Nd2MgPd2 [P4/mbm]; r²SCAN; shear modulus: 25 GPa; Young's modulus: 66 GPa
Sr5In4 [Pnma]; r²SCAN; shear modulus: 11 GPa; Young's modulus: 27 GPa
Mn2FeCo5Sn2 [I4/mmm]; r²SCAN; shear modulus: 51 GPa; Young's modulus: 134 GPa
GaTh2GeTe2 [Immm]; r²SCAN; shear modulus: 42 GPa; Young's modulus: 107 GPa
K2CuNbSe4 [Fddd]; r²SCAN+rVV10; shear modulus: 9 GPa; Young's modulus: 24 GPa
Na2Ge3P3 [C2/m]; r²SCAN; shear modulus: 21 GPa; Young's modulus: 53 GPa
RuZn6 [Fm-3m]; r²SCAN; shear modulus: 55 GPa; Young's modulus: 143 GPa
ScGa3 [P6_3/mmc]; r²SCAN; shear modulus: 37 GPa; Young's modulus: 97 GPa
AlSF [P4_2/mmc]; r²SCAN; shear modulus: 79 GPa; Young's modulus: 196 GPa
CsSi2BO6 [I41/acd]; r²SCAN; shear modulus: 56 GPa; Young's modulus: 140 GPa
Mg3ZnN2F2 [Imm2]; r²SCAN+rVV10; shear modulus: 71 GPa; Young's modulus: 178 GPa
Ti2Sb3S4 [P-1]; r²SCAN+D4; shear modulus: 15 GPa; Young's modulus: 39 GPa
HfTaSi [P-62m]; r²SCAN; shear modulus: 82 GPa; Young's modulus: 212 GPa
LiMgBN2 [I-4m2]; r²SCAN+rVV10; shear modulus: 24 GPa; Young's modulus: 67 GPa
NiThO3 [Pnma]; r²SCAN+U; shear modulus: 74 GPa; Young's modulus: 195 GPa
Bi2Co2O7 [Fd-3m]; r²SCAN; shear modulus: 104 GPa; Young's modulus: 265 GPa
Cs2InCr2HfSe8 [C2/m]; r²SCAN; shear modulus: 13 GPa; Young's modulus: 33 GPa
Cu2MgGeO4 [P2/c]; r²SCAN; shear modulus: 67 GPa; Young's modulus: 174 GPa
tetragonal nickel(II) chromite; r²SCAN+U; shear modulus: 64 GPa; Young's modulus: 173 GPa
WPt10Au4 [C2/m]; r²SCAN; shear modulus: 55 GPa; Young's modulus: 154 GPa
Cs5BiHfO3 [P2_1/m]; r²SCAN+rVV10; shear modulus: 12 GPa; Young's modulus: 31 GPa
CoNi2 [P6_3/mmc]; r²SCAN; shear modulus: 96 GPa; Young's modulus: 251 GPa
Ti2CoAl3 [P4/mmm]; r²SCAN; shear modulus: 88 GPa; Young's modulus: 217 GPa
ordered NiGe0.25Si1.75 [P-43m]; GGA-PBEsol; shear modulus: 48 GPa; Young's modulus: 131 GPa
CsScO2 [C2/c]; r²SCAN+rVV10; shear modulus: 11 GPa; Young's modulus: 29 GPa
ScCoSi [P4/nmm]; r²SCAN; shear modulus: 82 GPa; Young's modulus: 202 GPa
Hg3AsS4Cl [P63mc]; r²SCAN+rVV10; shear modulus: 17 GPa; Young's modulus: 44 GPa
magnesium fluorozirconate (MgZrF6) [Fm-3m]; r²SCAN; shear modulus: 39 GPa; Young's modulus: 102 GPa
Gd2Bi4O9 [I4/m]; r²SCAN; shear modulus: 26 GPa; Young's modulus: 66 GPa
YGaF6 [R-3]; r²SCAN+rVV10; shear modulus: 26 GPa; Young's modulus: 57 GPa
K3BiSe4 [Pnma]; r²SCAN; shear modulus: 6 GPa; Young's modulus: 17 GPa
Nb5Au2 [I4/mmm]; r²SCAN; shear modulus: 32 GPa; Young's modulus: 92 GPa